First-principles data

r2SCAN run on Al5GaIr6 (#65) finished: lowest plasmon frequency = 20.02 eV, spectral extent of optical hyperbolicity = 0.00 eV
r2SCAN run on Mn5SiC (#63) finished: lowest plasmon frequency = 20.10 eV, spectral extent of optical hyperbolicity = 0.00 eV
r2SCAN run on ZnPtMg2 (#63) finished: lowest plasmon frequency = 12.47 eV
r2SCAN run on V2Ta3B6 (#65) finished: lowest plasmon frequency = 23.01 eV, spectral extent of optical hyperbolicity = 0.00 eV
r2SCAN run on CaCePt4 (F-43m) finished: lowest plasmon frequency = 21.96 eV, localized surface plasmon resonance quality factor −ε1/ε2 at 633 nm = 0.14
r2SCAN run on FeCoIrGa (F-43m) finished: lowest plasmon frequency = 15.39 eV